Simulation summary

DFT (r2SCAN) run on sinoite (disilicon dinitride oxide), zinc at the silicon position, charge state -2 (remark: such values missed their lab check; the frozen core may make Si's shifts 10 to 20% too large) finished: initial-state Si 2p binding-energy shift from the perfect crystal (mean over 4 atoms 3.0 Å from the defect's centre) = -1.77 eV, initial-state Si 2p binding-energy shift from the perfect crystal (one atom 3.1 Å from the defect's centre, the lower in value of 2 sorts there) = -1.94 eV, initial-state Si 2p binding-energy shift from the perfect crystal (mean over 2 atoms 3.1 Å from the defect's centre, the higher in value of 2 sorts there) = -1.73 eV
DFT (r2SCAN) run on zinc-blende SiGe (F-43m, cubic), rhodium at the silicon position, chemically ordered alloy, defect charge -1 (remark: such values missed their lab check; metastable, as the same atoms form a lower defect; one k-point can split like atoms by about 0.3 eV; the frozen core may make Si's shifts 10 to 20% too large) finished: initial-state Si 2p binding-energy shift from the perfect crystal (mean over 2 atoms 3.7 Å from the defect's centre, the lower in value of 2 sorts there) = -0.32 eV, initial-state Si 2p binding-energy shift from the perfect crystal (mean over 2 atoms 3.7 Å from the defect's centre, the higher in value of 2 sorts there) = -0.25 eV, initial-state Si 2p binding-energy shift from the perfect crystal (mean over 2 atoms 3.9 Å from the defect's centre) = -0.25 eV, initial-state Si 2p binding-energy shift from the perfect crystal (mean over 2 atoms 4.0 Å from the defect's centre) = -0.28 eV, initial-state Si 2p binding-energy shift from the perfect crystal (mean over 2 atoms 4.1 Å from the defect's centre, the lower in value of 2 sorts there) = -0.46 eV, initial-state Si 2p binding-energy shift from the perfect crystal (mean over 2 atoms 4.1 Å from the defect's centre, the higher in value of 2 sorts there) = -0.35 eV
DFT (r2SCAN) run on alpha-quartz silicon(IV) oxide (P3₂21, trigonal), boron at the silicon position, charge state -1 (remark: such values missed their lab check; the frozen core may make Si's shifts 10 to 20% too large) finished: initial-state Si 2p binding-energy shift from the perfect crystal (mean over 4 atoms 2.9 Å from the defect's centre) = -1.17 eV
DFT (r2SCAN) run on hafnium(IV) silicate (I4₁/amd, tetragonal), complex formed by interstitial hydrogen and interstitial hydrogen, charge state -2 (remark: such values missed their lab check; the frozen core may make Si's shifts 10 to 20% too large) finished: initial-state Si 2p binding-energy shift from the perfect crystal (one atom 1.1 Å from the defect's centre) = -1.11 eV, initial-state Si 2p binding-energy shift from the perfect crystal (mean over 2 atoms 2.7 Å from the defect's centre) = -0.52 eV
DFT (r2SCAN) run on 4H-carborundum, complex formed by interstitial oxygen and fluorine at the carbon position, 4H phase, q = +1, C lattice site with 4 C–Si distances of 1.89 Å (remark: such values missed their lab check; the frozen core may make Si's shifts 10 to 20% too large) finished: initial-state Si 2p binding-energy shift from the perfect crystal (one atom 2.1 Å from the defect's centre, the lower in value of 2 sorts there) = 0.67 eV, initial-state Si 2p binding-energy shift from the perfect crystal (mean over 2 atoms 2.1 Å from the defect's centre, the higher in value of 2 sorts there) = 1.50 eV, initial-state Si 2p binding-energy shift from the perfect crystal (one atom 2.2 Å from the defect's centre) = 0.66 eV, initial-state Si 2p binding-energy shift from the perfect crystal (mean over 2 atoms 3.5 Å from the defect's centre) = 0.46 eV
DFT (r2SCAN) run on beta-trisilicon tetranitride, complex formed by magnesium at the silicon position and carbon at the nitrogen position, charge state -1, at the N site with 3 Si neighbors at 1.73 Å (remark: such values missed their lab check; the frozen core may make Si's shifts 10 to 20% too large) finished: initial-state Si 2p binding-energy shift from the perfect crystal (mean over 2 atoms 2.3 Å from the defect's centre) = -0.77 eV, initial-state Si 2p binding-energy shift from the perfect crystal (one atom 2.7 Å from the defect's centre) = -0.62 eV, initial-state Si 2p binding-energy shift from the perfect crystal (one atom 3.4 Å from the defect's centre, the lower in value of 2 sorts there) = -1.02 eV, initial-state Si 2p binding-energy shift from the perfect crystal (mean over 2 atoms 3.4 Å from the defect's centre, the higher in value of 2 sorts there) = 0.03 eV, initial-state Si 2p binding-energy shift from the perfect crystal (mean over 2 atoms 3.6 Å from the defect's centre) = -1.08 eV, initial-state Si 2p binding-energy shift from the perfect crystal (one atom 3.9 Å from the defect's centre) = -1.04 eV
DFT (r2SCAN) run on elemental silicon, complex formed by the silicon self-interstitial and a substitutional bismuth impurity, charge state -1 (remark: such values missed their lab check; one k-point can split like atoms by about 0.3 eV; the frozen core may make Si's shifts 10 to 20% too large) finished: initial-state Si 2p binding-energy shift from the perfect crystal (mean over 2 atoms 4.1 Å from the defect's centre) = -0.15 eV, initial-state Si 2p binding-energy shift from the perfect crystal (mean over 2 atoms 4.2 Å from the defect's centre) = -0.31 eV, initial-state Si 2p binding-energy shift from the perfect crystal (mean over 2 atoms 4.3 Å from the defect's centre) = -0.20 eV, initial-state Si 2p binding-energy shift from the perfect crystal (one atom 4.5 Å from the defect's centre) = -0.18 eV, initial-state Si 2p binding-energy shift from the perfect crystal (mean over 2 atoms 4.9 Å from the defect's centre) = -0.44 eV, initial-state Si 2p binding-energy shift from the perfect crystal (mean over 2 atoms 6.4 Å from the defect's centre) = -0.40 eV